DFT results

In2Ni3Se2 shandite, compare: mixture by RPBE => GGA-RPBE energy gap 0.00 eV
BiCaCu (space group P6_3/mmc, No. 194), compare: mixture by RPBE => GGA-RPBE energy gap 0.00 eV